ZnCo4Sc [F-43m], uniaxial strain ε = +3% along [111]; DFT (r2SCAN); theoretical band gap 0.00 eV
CaCd2Zn2Te5 [Imm2]; hybrid DFT (HSE06); theoretical band gap 1.91 eV
Rb2Cd2F4BrCl [I4mm], at 0.5 GPa; hybrid DFT (HSE06); theoretical band gap 4.67 eV
Ga2In2NSb3 [P3m1]; hybrid DFT (HSE06); theoretical band gap 0.00 eV
CsCl [P63/mmc]; DD-PBE0; theoretical band gap 8.27 eV; vs lab value: CsCl (Pm-3m): band gap = 8.1 eV
AlNb2MoC2 [P3m1]; DFT (PBEsol); theoretical band gap 0.00 eV
ordered Ge0.125Si0.875 [Pmm2], uniaxial strain ε = +3% along [001]; M06-2X; theoretical band gap 2.89 eV
NbAuAg [Cmme]; DFT-LDA; theoretical band gap 0.00 eV
V2MgO6 [C2/m], biaxial ε_∥ = -1.6%, (010) plane; PBEsol+DMFT; theoretical band gap 3.55 eV
Al8As7N [F-43m]; hybrid DFT (HSE06); theoretical band gap 0.37 eV
MgBaS2O8 [R-3], biaxial ε_∥ = -1.2%, (10-10) plane; hybrid DFT (HSE06); theoretical band gap 8.24 eV
NbKO2 [R3m]; M06-SX; theoretical band gap 2.22 eV
BiNa2H [I4mm]; DFT-LDA; theoretical band gap 0.42 eV
ordered ScZr0.5Ti0.5Ag4 [I4/mmm]; rVV10; theoretical band gap 0.00 eV
PbHgAu2Te4 [I-42m]; DFT-LDA; theoretical band gap 0.00 eV
Al2CuIrAg2 [F222]; vdW-DF-cx; theoretical band gap 0.00 eV